formula; functional; remark; reaction energy (each species adsorbed separately) [eV]
reaction HfI4* + Si* → HfI3* + SiI* on Si-terminated HfSi(210) (axes b < c < a); r²SCAN+rVV10//rev-vdW-DF2; this method puts whole depositions too far uphill; 0.49